At the r2SCAN level, tetragonal LaC2 [I4/mmm] ([001] axis strained uniaxially by +0.8%) shows a lowest zone-center optical phonon frequency (negative if imaginary) of 286.7 cm-1.